Q: What does RPBE give for S substituting for Si at the (211) twin boundary in C11b WSi2 (one solute atom per 0.85 nm²) (remark: not checked against measurements)?
A: The energy of the solute at its most stable segregation site minus that on a substitutional site in bulk WSi2 is -1.23 eV.

Q: What does r2SCAN give for Co substituting for W at the coincidence interface of tetragonal WSi2(110) with Si-terminated 3C-SiC(111) (one solute atom per 0.71 nm², matched at 4:9 surface cells, rotated by 0.2°, SiC strained by -1.7% and -2.5%) (remark: not checked against measurements; an idealized interface, with no sites tried inside the SiC)?
A: The energy of the solute at its most stable segregation site minus that on a substitutional site in bulk WSi2 is -1.90 eV.